Relaxed structures from a DFT study of Ge on Al's site at the threading edge (a-type) dislocation in AlN (P63mc)

They can include metastable forms and reference structures, such as a clean host or a free molecule. Learned potentials proposed many of the starting structures, and made any amorphous part.

The defect in the dipole's cell (Al339GeN340, charge -2, net moment 1 μB), relaxed in r2SCAN:
680
Lattice="26.4386 0 -0.0002 1.6211 26.9622 -0.0001 0 0 9.9566" pbc="T T T"
Ge 20.061 21.716 0.03
Al 18.728 24.617 -0.001
N 9.005 9.052 1.827
N 22.246 16.196 1.821
N 25.139 16.336 1.848
N 23.655 18.907 1.803
N 22.154 0.12 1.899
N 18.886 0.179 1.904
N 25.46 0.228 1.897
N 2.348 0.406 1.897
N 15.549 0.393 1.903
N 5.665 0.585 1.9
N 12.232 0.588 1.903
N 8.95 0.672 1.902
N 20.547 2.807 1.898
N 23.776 2.805 1.897
N 0.61 2.909 1.898
N 17.302 2.903 1.903
N 3.927 3.082 1.9
N 13.993 3.096 1.904
N 7.287 3.296 1.903
N 10.637 3.311 1.906
N 18.998 5.518 1.897
N 22.172 5.465 1.894
N 25.355 5.496 1.895
N 2.141 5.616 1.9
N 15.793 5.649 1.904
N 5.435 5.832 1.908
N 12.504 5.877 1.913
N 8.984 6.242 1.937
N 20.663 8.186 1.885
N 23.724 8.164 1.885
N 26.78 8.242 1.886
N 17.627 8.299 1.887
N 3.348 8.423 1.884
N 14.648 8.489 1.885
N 6.234 8.712 1.863
N 11.782 8.768 1.862
N 22.209 10.873 1.873
N 25.197 10.904 1.875
N 19.233 10.974 1.876
N 1.71 11.074 1.879
N 16.304 11.177 1.881
N 4.614 11.331 1.877
N 13.4 11.395 1.876
N 7.505 11.597 1.864
N 10.5 11.618 1.863
N 20.748 13.625 1.859
N 23.703 13.559 1.857
N 26.629 13.721 1.87
N 17.853 13.877 1.874
N 3.09 13.98 1.878
N 14.93 14.064 1.876
N 6.012 14.206 1.875
N 11.999 14.242 1.875
N 9.003 14.294 1.874
N 1.571 16.636 1.873
N 19.405 16.582 1.863
N 16.459 16.744 1.87
N 4.504 16.847 1.878
N 13.507 16.897 1.877
N 7.493 16.961 1.88
N 10.508 16.976 1.88
N 21.097 19.267 1.864
N 26.413 19.28 1.861
N 18.069 19.41 1.855
N 2.911 19.483 1.875
N 5.928 19.61 1.882
N 12.042 19.644 1.883
N 15.077 19.551 1.877
N 8.983 19.665 1.884
N 24.127 21.755 1.876
N 19.847 22.028 1.854
N 27.424 22.022 1.884
N 4.194 22.195 1.888
N 16.778 22.162 1.884
N 7.37 22.301 1.89
N 10.523 22.331 1.89
N 13.658 22.281 1.889
N 22.123 24.371 1.905
N 25.507 24.492 1.896
N 2.41 24.701 1.892
N 18.695 24.675 1.902
N 5.696 24.869 1.894
N 15.401 24.855 1.897
N 8.94 24.968 1.896
N 12.162 24.965 1.897
Al 22.237 17.926 2.43
Al 22.773 20.436 2.442
Al 25.883 21.018 2.449
Al 22.155 1.927 2.475
Al 18.911 1.982 2.478
Al 25.427 2.022 2.476
Al 2.299 2.193 2.478
Al 15.612 2.176 2.481
Al 5.636 2.383 2.479
Al 12.285 2.385 2.481
Al 8.964 2.481 2.48
Al 20.572 4.603 2.48
Al 23.765 4.602 2.479
Al 0.551 4.699 2.481
Al 17.37 4.699 2.482
Al 3.825 4.865 2.484
Al 14.109 4.882 2.486
Al 7.181 5.079 2.507
Al 10.747 5.101 2.503
Al 19.109 7.316 2.483
Al 22.186 7.262 2.481
Al 25.274 7.292 2.482
Al 1.91 7.406 2.486
Al 16.065 7.444 2.487
Al 4.919 7.597 2.49
Al 13.085 7.641 2.49
Al 7.763 7.904 2.494
Al 10.275 7.946 2.502
Al 20.694 9.982 2.478
Al 23.709 9.957 2.478
Al 26.719 10.036 2.481
Al 17.71 10.102 2.481
Al 3.243 10.221 2.483
Al 14.777 10.296 2.481
Al 6.148 10.491 2.48
Al 11.878 10.542 2.48
Al 9.01 10.75 2.479
Al 22.207 12.66 2.47
Al 25.2 12.688 2.474
Al 19.239 12.771 2.473
Al 1.707 12.869 2.478
Al 16.336 12.989 2.475
Al 4.615 13.122 2.48
Al 13.416 13.186 2.479
Al 7.528 13.349 2.483
Al 10.493 13.369 2.483
Al 23.715 15.326 2.461
Al 20.731 15.409 2.46
Al 26.642 15.507 2.471
Al 17.884 15.7 2.466
Al 3.093 15.777 2.477
Al 14.949 15.863 2.475
Al 6.025 15.982 2.482
Al 11.995 16.019 2.481
Al 9.006 16.065 2.483
Al 25.107 18.106 2.456
Al 1.495 18.436 2.472
Al 19.535 18.44 2.452
Al 16.551 18.545 2.468
Al 4.449 18.633 2.478
Al 7.469 18.743 2.48
Al 13.546 18.685 2.476
Al 10.513 18.759 2.48
Al 18.329 21.192 2.454
Al 2.64 21.254 2.465
Al 15.204 21.339 2.473
Al 5.81 21.392 2.473
Al 12.087 21.431 2.476
Al 8.957 21.45 2.476
Al 23.852 23.544 2.458
Al 20.308 23.663 2.461
Al 27.229 23.795 2.464
Al 17.011 23.927 2.47
Al 4.09 23.976 2.47
Al 7.339 24.088 2.474
Al 10.553 24.119 2.476
Al 13.763 24.066 2.474
Al 22.128 26.203 2.47
Al 25.444 26.292 2.469
Al 18.792 26.434 2.479
Al 2.34 26.484 2.473
Al 15.477 26.637 2.477
Al 5.66 26.658 2.474
Al 8.944 26.764 2.476
Al 12.199 26.759 2.477
N 7.729 7.823 4.349
N 9.011 10.719 4.336
N 23.719 15.301 4.335
N 20.71 15.36 4.338
N 22.189 17.901 4.295
N 25.109 18.08 4.322
N 19.473 18.346 4.343
N 22.867 20.525 4.328
N 18.261 21.18 4.346
N 18.907 2.01 4.391
N 22.158 1.953 4.388
N 25.433 2.053 4.386
N 2.303 2.225 4.388
N 15.61 2.204 4.393
N 5.641 2.413 4.393
N 12.278 2.416 4.396
N 8.963 2.506 4.395
N 20.574 4.617 4.385
N 23.768 4.618 4.384
N 0.551 4.719 4.385
N 17.372 4.715 4.388
N 3.822 4.889 4.389
N 14.113 4.902 4.394
N 7.199 5.116 4.397
N 10.733 5.132 4.401
N 19.114 7.31 4.376
N 22.188 7.26 4.375
N 25.273 7.291 4.375
N 1.899 7.401 4.374
N 16.079 7.431 4.375
N 4.89 7.575 4.368
N 13.116 7.612 4.37
N 10.303 7.846 4.351
N 23.713 9.944 4.367
N 20.691 9.965 4.367
N 26.726 10.021 4.369
N 17.702 10.078 4.369
N 3.251 10.2 4.37
N 14.77 10.269 4.371
N 6.153 10.463 4.361
N 11.873 10.509 4.36
N 22.207 12.635 4.355
N 19.221 12.736 4.359
N 25.213 12.667 4.358
N 1.726 12.845 4.366
N 16.317 12.955 4.367
N 4.632 13.098 4.367
N 13.4 13.159 4.367
N 7.538 13.327 4.359
N 10.485 13.347 4.358
N 26.659 15.483 4.354
N 17.857 15.652 4.358
N 3.11 15.754 4.366
N 14.928 15.836 4.366
N 6.035 15.965 4.367
N 11.982 16 4.366
N 9.005 16.051 4.366
N 1.499 18.413 4.361
N 16.521 18.52 4.362
N 4.453 18.621 4.37
N 7.468 18.736 4.373
N 13.53 18.673 4.37
N 10.505 18.752 4.373
N 25.914 21.033 4.373
N 2.648 21.261 4.378
N 15.186 21.34 4.376
N 5.811 21.399 4.379
N 12.078 21.435 4.379
N 8.954 21.456 4.38
N 23.866 23.59 4.386
N 20.349 23.69 4.378
N 27.237 23.828 4.381
N 4.094 24.001 4.383
N 17 23.96 4.387
N 7.34 24.107 4.384
N 10.55 24.136 4.384
N 13.756 24.086 4.385
N 22.129 26.24 4.393
N 25.453 26.331 4.386
N 2.347 26.52 4.385
N 18.795 26.459 4.394
N 5.665 26.689 4.387
N 15.47 26.672 4.392
N 8.946 26.788 4.389
N 12.195 26.784 4.39
Al 5.426 5.841 4.945
Al 12.526 5.88 4.945
Al 9.001 6.299 4.867
Al 9.008 8.994 4.949
Al 22.223 16.215 4.941
Al 19.397 16.564 4.945
Al 23.575 18.901 4.919
Al 21.045 19.305 4.937
Al 24.128 21.75 4.936
Al 22.148 0.133 4.96
Al 18.879 0.188 4.964
Al 25.456 0.25 4.961
Al 2.346 0.432 4.964
Al 15.561 0.396 4.97
Al 5.668 0.607 4.964
Al 12.24 0.602 4.966
Al 8.956 0.686 4.965
Al 20.545 2.816 4.965
Al 23.774 2.82 4.964
Al 0.608 2.931 4.963
Al 17.303 2.916 4.965
Al 3.925 3.107 4.963
Al 14 3.11 4.965
Al 7.289 3.322 4.957
Al 10.642 3.329 4.959
Al 19.003 5.523 4.965
Al 22.171 5.472 4.965
Al 25.35 5.507 4.964
Al 2.131 5.629 4.961
Al 15.807 5.654 4.961
Al 20.664 8.184 4.967
Al 23.722 8.165 4.967
Al 26.776 8.24 4.968
Al 17.632 8.291 4.968
Al 3.342 8.412 4.97
Al 14.658 8.473 4.969
Al 6.238 8.681 4.962
Al 11.78 8.73 4.963
Al 22.206 10.869 4.965
Al 25.199 10.899 4.967
Al 19.227 10.964 4.966
Al 1.717 11.062 4.969
Al 16.299 11.16 4.966
Al 4.626 11.312 4.968
Al 13.393 11.374 4.968
Al 7.519 11.57 4.968
Al 10.494 11.591 4.968
Al 20.737 13.617 4.959
Al 23.7 13.559 4.96
Al 26.635 13.712 4.964
Al 17.843 13.861 4.958
Al 3.102 13.963 4.967
Al 14.923 14.047 4.965
Al 6.025 14.189 4.97
Al 11.992 14.225 4.969
Al 9.007 14.281 4.969
Al 25.126 16.336 4.954
Al 1.569 16.621 4.962
Al 16.463 16.732 4.959
Al 4.507 16.833 4.969
Al 13.507 16.886 4.968
Al 7.496 16.952 4.971
Al 10.509 16.968 4.97
Al 26.366 19.261 4.958
Al 18.093 19.4 4.952
Al 2.889 19.471 4.968
Al 15.089 19.545 4.966
Al 5.92 19.606 4.971
Al 12.048 19.641 4.97
Al 8.983 19.663 4.971
Al 19.925 21.89 5.003
Al 27.412 22.031 4.957
Al 4.186 22.205 4.965
Al 16.81 22.16 4.969
Al 7.369 22.309 4.968
Al 10.529 22.336 4.969
Al 13.675 22.283 4.969
Al 22.102 24.377 4.956
Al 25.493 24.512 4.956
Al 18.73 24.638 4.976
Al 2.401 24.723 4.962
Al 5.694 24.888 4.965
Al 15.419 24.863 4.968
Al 8.944 24.982 4.966
Al 12.172 24.975 4.967
N 6.234 8.712 6.841
N 11.782 8.768 6.84
N 9.005 9.052 6.806
N 7.505 11.597 6.842
N 10.5 11.618 6.842
N 20.748 13.623 6.838
N 23.703 13.559 6.836
N 26.629 13.721 6.848
N 22.246 16.194 6.8
N 25.138 16.337 6.826
N 19.402 16.577 6.843
N 16.458 16.743 6.848
N 23.653 18.904 6.771
N 26.412 19.281 6.84
N 18.07 19.406 6.834
N 19.883 21.999 6.816
N 22.154 0.12 6.878
N 18.886 0.179 6.882
N 25.46 0.228 6.876
N 2.348 0.406 6.875
N 15.551 0.389 6.882
N 5.665 0.585 6.878
N 12.233 0.587 6.881
N 8.951 0.671 6.881
N 20.547 2.806 6.876
N 23.776 2.805 6.876
N 0.61 2.909 6.876
N 17.303 2.903 6.881
N 3.927 3.082 6.878
N 13.994 3.095 6.883
N 7.287 3.296 6.882
N 10.637 3.311 6.884
N 18.998 5.518 6.875
N 22.172 5.465 6.872
N 25.355 5.496 6.874
N 2.141 5.616 6.878
N 15.793 5.649 6.882
N 5.435 5.832 6.886
N 12.504 5.877 6.891
N 8.984 6.242 6.916
N 20.663 8.186 6.864
N 23.724 8.164 6.863
N 26.78 8.241 6.864
N 17.627 8.299 6.866
N 3.348 8.423 6.863
N 14.648 8.489 6.864
N 22.209 10.873 6.851
N 25.197 10.903 6.853
N 19.233 10.973 6.854
N 1.71 11.074 6.857
N 16.304 11.176 6.859
N 4.614 11.331 6.855
N 13.399 11.395 6.854
N 17.852 13.875 6.853
N 3.09 13.981 6.856
N 14.929 14.063 6.854
N 6.012 14.206 6.854
N 11.998 14.242 6.853
N 9.003 14.294 6.852
N 1.571 16.636 6.852
N 4.503 16.847 6.856
N 13.506 16.897 6.856
N 7.493 16.961 6.858
N 10.508 16.976 6.858
N 21.091 19.25 6.853
N 2.911 19.482 6.853
N 5.928 19.61 6.86
N 12.042 19.644 6.862
N 15.077 19.551 6.856
N 8.983 19.665 6.862
N 24.132 21.757 6.852
N 27.425 22.023 6.86
N 4.194 22.195 6.865
N 16.789 22.157 6.858
N 7.37 22.301 6.868
N 10.524 22.33 6.868
N 13.662 22.28 6.867
N 22.124 24.368 6.883
N 25.507 24.493 6.874
N 2.411 24.701 6.87
N 18.702 24.666 6.883
N 5.696 24.869 6.872
N 15.403 24.853 6.875
N 8.94 24.968 6.874
N 12.163 24.964 6.875
Al 22.208 12.659 7.448
Al 23.715 15.325 7.439
Al 20.731 15.407 7.439
Al 26.642 15.507 7.449
Al 17.882 15.698 7.446
Al 22.242 17.923 7.415
Al 25.105 18.108 7.433
Al 19.53 18.432 7.438
Al 16.551 18.545 7.443
Al 22.785 20.437 7.418
Al 25.886 21.019 7.429
Al 18.356 21.193 7.428
Al 2.64 21.254 7.443
Al 23.852 23.544 7.436
Al 20.318 23.626 7.445
Al 27.23 23.795 7.442
Al 17.013 23.922 7.446
Al 4.09 23.976 7.448
Al 22.126 26.199 7.447
Al 25.444 26.292 7.448
Al 22.154 1.926 7.454
Al 18.911 1.981 7.456
Al 25.427 2.022 7.455
Al 2.299 2.193 7.456
Al 15.613 2.174 7.46
Al 5.636 2.383 7.457
Al 12.285 2.385 7.459
Al 8.964 2.48 7.458
Al 20.572 4.603 7.458
Al 23.765 4.602 7.457
Al 0.551 4.699 7.459
Al 17.37 4.699 7.46
Al 3.825 4.865 7.463
Al 14.11 4.881 7.464
Al 7.181 5.079 7.485
Al 10.747 5.101 7.482
Al 19.109 7.316 7.461
Al 22.186 7.262 7.459
Al 25.274 7.292 7.461
Al 1.91 7.406 7.465
Al 16.065 7.444 7.465
Al 4.919 7.597 7.468
Al 13.085 7.64 7.468
Al 7.763 7.904 7.472
Al 10.275 7.945 7.48
Al 20.694 9.982 7.457
Al 23.709 9.957 7.457
Al 26.719 10.036 7.46
Al 17.71 10.101 7.459
Al 3.243 10.221 7.461
Al 14.777 10.295 7.459
Al 6.148 10.491 7.458
Al 11.878 10.542 7.459
Al 9.01 10.75 7.458
Al 25.201 12.687 7.452
Al 19.239 12.77 7.451
Al 1.707 12.869 7.456
Al 16.335 12.988 7.454
Al 4.615 13.122 7.458
Al 13.416 13.186 7.457
Al 7.528 13.349 7.462
Al 10.493 13.369 7.461
Al 3.093 15.777 7.456
Al 14.948 15.863 7.453
Al 6.025 15.982 7.46
Al 11.995 16.019 7.459
Al 9.006 16.065 7.461
Al 1.495 18.435 7.45
Al 4.449 18.633 7.456
Al 7.469 18.743 7.458
Al 13.546 18.686 7.455
Al 10.513 18.759 7.458
Al 15.212 21.339 7.45
Al 5.81 21.392 7.451
Al 12.089 21.431 7.454
Al 8.958 21.45 7.454
Al 7.339 24.088 7.452
Al 10.553 24.119 7.454
Al 13.764 24.065 7.452
Al 18.795 26.426 7.46
Al 2.34 26.484 7.451
Al 15.478 26.636 7.456
Al 5.66 26.658 7.452
Al 8.944 26.764 7.454
Al 12.2 26.758 7.455
N 4.891 7.575 9.346
N 13.116 7.611 9.348
N 7.729 7.824 9.327
N 10.303 7.846 9.329
N 23.712 9.944 9.345
N 20.691 9.965 9.345
N 26.726 10.021 9.347
N 17.703 10.078 9.348
N 3.252 10.2 9.348
N 14.771 10.269 9.349
N 6.153 10.463 9.34
N 11.873 10.508 9.339
N 9.011 10.719 9.315
N 22.206 12.636 9.333
N 19.222 12.737 9.337
N 25.213 12.667 9.336
N 1.727 12.844 9.344
N 16.318 12.957 9.346
N 4.633 13.098 9.346
N 13.4 13.159 9.345
N 7.538 13.327 9.337
N 10.485 13.347 9.337
N 23.719 15.301 9.314
N 20.71 15.363 9.316
N 26.662 15.48 9.332
N 17.861 15.657 9.338
N 3.111 15.753 9.345
N 14.927 15.834 9.344
N 6.036 15.965 9.345
N 11.981 16 9.345
N 9.005 16.051 9.345
N 22.192 17.903 9.278
N 25.118 18.073 9.3
N 1.503 18.412 9.339
N 19.483 18.366 9.327
N 16.515 18.515 9.338
N 4.454 18.621 9.348
N 13.528 18.672 9.349
N 22.914 20.501 9.294
N 18.224 21.176 9.328
N 18.907 2.007 9.369
N 22.157 1.952 9.366
N 25.433 2.052 9.364
N 2.303 2.225 9.366
N 15.611 2.202 9.371
N 5.641 2.413 9.371
N 12.278 2.416 9.374
N 8.963 2.506 9.373
N 20.574 4.616 9.363
N 23.767 4.617 9.362
N 0.55 4.719 9.363
N 17.372 4.714 9.366
N 3.822 4.889 9.368
N 14.113 4.901 9.372
N 7.199 5.116 9.375
N 10.733 5.132 9.379
N 19.114 7.31 9.354
N 22.187 7.26 9.353
N 25.273 7.291 9.353
N 1.899 7.401 9.352
N 16.079 7.431 9.354
N 7.469 18.736 9.351
N 10.505 18.752 9.351
N 25.926 21.034 9.352
N 2.651 21.261 9.356
N 15.179 21.341 9.354
N 5.811 21.399 9.358
N 12.076 21.435 9.357
N 8.953 21.456 9.358
N 23.869 23.584 9.365
N 20.352 23.674 9.374
N 27.239 23.829 9.36
N 4.095 24.001 9.361
N 16.995 23.96 9.365
N 7.34 24.107 9.362
N 10.549 24.136 9.363
N 13.754 24.086 9.364
N 22.127 26.233 9.371
N 25.452 26.329 9.365
N 18.797 26.447 9.373
N 2.348 26.52 9.363
N 5.665 26.689 9.366
N 15.469 26.672 9.369
N 8.945 26.788 9.367
N 12.194 26.784 9.368
Al 9.001 6.299 9.845
Al 22.148 0.131 9.938
Al 18.877 0.183 9.942
Al 25.456 0.25 9.939
Al 2.346 0.432 9.942
Al 15.563 0.392 9.946
Al 5.667 0.607 9.943
Al 12.24 0.602 9.944
Al 8.955 0.687 9.943
Al 20.544 2.814 9.943
Al 23.774 2.819 9.942
Al 0.607 2.931 9.942
Al 17.303 2.914 9.944
Al 3.925 3.107 9.941
Al 14.001 3.108 9.943
Al 7.289 3.322 9.935
Al 10.642 3.329 9.937
Al 19.003 5.522 9.943
Al 22.171 5.472 9.943
Al 25.35 5.506 9.942
Al 2.131 5.628 9.939
Al 15.807 5.654 9.94
Al 5.426 5.841 9.923
Al 12.526 5.879 9.923
Al 20.664 8.184 9.945
Al 23.721 8.164 9.945
Al 26.776 8.239 9.947
Al 17.632 8.291 9.946
Al 3.342 8.412 9.948
Al 14.658 8.473 9.947
Al 6.238 8.681 9.94
Al 11.78 8.73 9.941
Al 9.008 8.994 9.927
Al 22.205 10.87 9.944
Al 25.199 10.899 9.946
Al 19.227 10.964 9.944
Al 1.717 11.062 9.947
Al 16.299 11.16 9.944
Al 4.626 11.312 9.946
Al 13.393 11.374 9.946
Al 7.519 11.57 9.946
Al 10.494 11.591 9.946
Al 20.737 13.619 9.937
Al 23.7 13.559 9.939
Al 26.636 13.711 9.943
Al 17.845 13.864 9.936
Al 3.102 13.963 9.945
Al 14.923 14.047 9.944
Al 6.025 14.189 9.948
Al 11.992 14.225 9.948
Al 9.007 14.281 9.947
Al 22.224 16.217 9.919
Al 25.129 16.331 9.932
Al 1.57 16.62 9.94
Al 19.403 16.578 9.921
Al 16.461 16.73 9.938
Al 4.507 16.833 9.948
Al 13.507 16.885 9.946
Al 7.496 16.952 9.949
Al 10.509 16.968 9.949
Al 23.587 18.89 9.904
Al 26.37 19.26 9.935
Al 18.078 19.393 9.928
Al 21.068 19.357 9.892
Al 2.891 19.471 9.947
Al 15.086 19.546 9.943
Al 5.921 19.606 9.949
Al 12.047 19.641 9.948
Al 8.983 19.663 9.949
Al 24.14 21.74 9.913
Al 27.417 22.032 9.937
Al 4.188 22.205 9.944
Al 7.369 22.309 9.946
Al 10.528 22.336 9.947
Al 13.67 22.284 9.947
Al 22.112 24.372 9.937
Al 25.494 24.511 9.934
Al 2.402 24.724 9.94
Al 5.695 24.889 9.944
Al 15.417 24.865 9.946
Al 8.944 24.982 9.945
Al 12.171 24.975 9.945
Al 16.798 22.166 9.951
